hydrogen-passivated germanium (110) surface outside the reaction site, reaction SiH2I2(g) → SiH2I* + I* (dissociative adsorption) at two bonded surface atoms (bare Ge and bare Ge), 1.36 nm² surface cell by HSE06-D3(BJ)//r2SCAN+rVV10 (remark: not checked against measurements) => E_ads before reaction (negative = bound) -0.80 eV, reaction energy relative to the separated reactants -2.45 eV
Ge–Si oxidation by Cl2(aq) in SiGe modeled as the GeH2(SiH3)-SiH3 cluster, 3 extra explicit waters, c(etchant) = 1 mol/L, oxidation in one step by ωB97M-V/SMD//B3LYP-D4 (remark: this method missed its lab check; ωB97M-V's barriers for Ge and SiGe are far above those from measured etch rates) => gas-phase electronic contribution to ΔG‡ at 25 °C 72.9 kJ mol⁻¹, continuum solvation contribution to ΔG‡ at 25 °C -26.6 kJ mol⁻¹, zero-point energy contribution to the Gibbs free energy of activation at 25 °C 5.4 kJ mol⁻¹, finite-temperature enthalpy correction to the Gibbs free energy barrier (without ZPVE) at 25 °C 1.6 kJ mol⁻¹, entropic barrier −TΔS‡ at 25 °C 50.5 kJ mol⁻¹
H adsorbed on the Al-terminated (001) surface of θ-CuAl2 (one atom per cell), in-plane cell area 144 Å² by r²SCAN => average Al–H bond length between deposited atoms and the substrate 1.76 Å
isolated slab with 6 metal-atom layers built from bulk P42/nmc HfO2 in the (110) orientation, indexed in a 3.6 × 3.6 × 5.2 Å basis, double-sided H2O adsorption, 1 per side per 26 Å² cell by r2SCAN+rVV10 (remark: this method missed its lab check; it may have no barrier to the lower form; the bare film was held to its symmetry; only metastable) => total-energy change on adsorption per H2O added to the pristine slab (negative if stabilizing) -2.173 eV